Calculated properties

- Ta4ZnC3 (No. 194): r²SCAN wavelength (dip in reflectance) 620 nm, reflectance (dip in reflectance) 52 %
- La2Pd3Si2 (No. 12): r²SCAN wavelength (dip in reflectance) 500 nm, reflectance (dip in reflectance) 45 %